compound; symmetry; case; functional; remark; result
gaseous NI2; -; name: nitrogen diiodide; B2GP-PLYP-D3(BJ)//ωB97X-D3(BJ); "not checked against measurements; a ground state's spin is unsure"; first adiabatic ionization energy 8.87 eV
one F atom filling a single Mo vacancy 2.4 Å beneath the Si-terminated (110) facet of Mo₃Si; -; -; BEEF-vdW on rescaled rev-vdW-DF2 geometries; the same calculation in rev-vdW-DF2 missed its lab check on pure metals; "formation energy of substitutional F on the Mo site relative to HF(g) − 1/2 H₂(g) and Mo(s) 3.30 eV; solute segregation energy (zero at the corresponding site 4.1 Å deep, negative where this site is more stable) -0.16 eV"
the gas-phase ion-pair formation e⁻ + Si(GeH3)(OMe)3 → Si(OMe)3⁺ + GeH3⁻ + e⁻; -; -; r²SCAN-D4//ωB97X-D3(BJ); not checked against measurements; thermodynamic threshold (T = 0 K) 7.72 eV
ZnO; -; C at the O position, charge 0, spin 1, about C1 symmetry, nucleus: Zn with 3 O at 1.96 to 1.98 Å and 1 C at 2.05 Å, 2.05 Å from the atom with the most spin; PBEsol on HSE06 geometries; -; "CQ(⁶⁷Zn) -9.82 MHz; ∫(ρ↑ − ρ↓) dV over the atom's Voronoi cell 0.101 electrons"
Ta₂N; P-31m; diffusion of interstitial H; PBEsol on rescaled r²SCAN geometries; "not checked against measurements; reaching this path from the most stable site may cost more"; "Em (3D diffusion, without ZPE) 0.94 eV; energy barrier to diffusion in 3D with zero-point vibrational energy from r2SCAN 1.03 eV"
amorphous Al₂O₃ with a surface OH density of 7.2 nm⁻²; -; "C atom (in C6H19AlN3; bonded to 3 H and N; C-N 1.48 Å; one of 2 alike) of reacted Al(NMe2)3 (turned into C6H19AlN3 (with H from the slab, on Al and O)), surface coverage 0.90 nm⁻²"; r²SCAN ΔSCF on r²SCAN+rVV10 geometries; "not checked against measurements; one small patch, and a learned potential made the glass; the surface is metastable, as it has a lower form; other products may be lower"; "shift in carbon 1s binding energy from that of C bonded to 3 H and N in vapor-phase tris(dimethylamino)aluminum (TDMAA) 0.82 eV; initial-state part of the C 1s shift (relative to C bonded to 3 H and N in gaseous Al(NMe2)3) 1.54 eV; final-state (screening) part of the C 1s shift (relative to C bonded to 3 H and N in gaseous Al(NMe2)3) -0.72 eV"
GaP; -; Zr at the Ga position, charge state +1, free-carrier scattering neglected, defect concentration 1 × 10²⁰ cm⁻³; PBEsol (partly with r²SCAN force constants) + T-matrix and Boltzmann transport; "the same calculation in r2SCAN missed its lab check on dopants that give free carriers; the defect's scattering is probably a little low; from a small supercell, whose images affect the defect strongly"; "lattice thermal conductivity suppression (1 − κL/κL,0) at room temperature 65 %; defect-induced thermal resistivity at room temperature 19 m K/kW"
Cs₅Cd₂Tl₁₁; Amm2; after r2SCAN structural relaxation, unit cell with a < c < b; DFT (r2SCAN); -; specific Sharvin conductance, (111) plane 0.196 ×10¹⁵ S/m²
MoCl₂ + Cl⁺ + 2e⁻ channel in the electron ionization of gas-phase MoCl₃; -; -; PBE0-D3(BJ)//ωB97X-D3(BJ); not checked against measurements; thermodynamic threshold (T = 0 K) 16.92 eV
interstitial C at the Σ3 (111)[1-10] symmetric tilt grain boundary in CsCl-type NiAl; -; 3.52 solute atoms per nm²; r²SCAN + Landauer transport; "this method missed its lab check on pure metals' clean boundaries; may not be converged"; "excess specific resistance relative to the clean boundary 0.092 fΩ m²; AR 0.791 fΩ m²; mean electron reflectivity 46.1 %; specific Landauer conductance (per unit area) 0.5823 ×10¹⁵ S/m²"
GaN; -; interstitial W atom, spin state with total moment 2 μB for defect charge +2 and 1 μB for defect charge +1, metastable form of the defect at charge +2; DD-r²SCAN; "the carrier changes its orbital on the way; such barriers missed their lab check, and real ones can be far lower"; "classical barrier for electron capture at charge state +2 (configuration-coordinate diagram) 0.27 eV; Eb (Marcus), electron capture, q = +2 0.01 eV"
pristine ruthenium (0001) substrate; -; "N atom (in C4H12N2Si; bonded to 2 C and Si, and to Ru of the surface) of reacted SiH2(NMe2)2 (split into C4H13N2Si (on Ru) and H (on Ru)), surface coverage 0.99 nm⁻²"; r²SCAN on r²SCAN+rVV10 geometries; other products may be lower; "Bader effective charge of nitrogen in the ground state -1.41 e; atoms-in-molecules (AIM) charge on N with the core vacancy present and its charge counted -1.30 e; Bader electron gain ΔN of the adsorbate in response to core ionization (overestimates the transferred charge) 0.69"
free pair of neutral aluminum and niobium atoms; -; pair energy minus the sum of the isolated-atom energies, lowest state found; scalar-relativistic ωB97M-V; not checked against measurements; "potential energy of interaction with the atoms 0.5 Å apart 1061.7 eV; potential energy of interaction with the atoms 0.6 Å apart 591.6 eV; potential energy of interaction with the atoms 0.7 Å apart 358.2 eV; potential energy of interaction with the atoms 0.8 Å apart 232.4 eV; potential energy of interaction with the atoms 0.9 Å apart 155.8 eV; potential energy of interaction with the atoms 1 Å apart 104.4 eV"
free pair of neutral bromine and hafnium atoms; -; lowest-energy state found, ratio of the interatomic potential to the unscreened nuclear repulsion; scalar-relativistic r²SCAN; "not checked against measurements; lacks spin-orbit coupling, which matters here"; "screening function at r = 1.1 Å 0.00394; screening function at r = 1.2 Å 0.00281; screening function at r = 1.3 Å 0.00199; screening function at r = 1.4 Å 0.00138; screening function at r = 1.5 Å 0.000917; screening function at r = 1.6 Å 0.000575"
InP; F-43m; sheared along [001] on (110), cell otherwise free to relax; HSE06 on r²SCAN geometries; on a coarse k-mesh that may miss the band edges; band-gap energy at the highest point of the r2SCAN stress–strain curve 0.00 eV
Al₈Mo₃; C2/m; Al vacancy defect, Al on Wyckoff site 4i with its nearest neighbor (Al) at 2.68 Å, monoclinic β = 101°; PBEsol + dilute-defect thermodynamics; not checked against measurements; low-temperature effective formation energy at exact stoichiometry 2.28 eV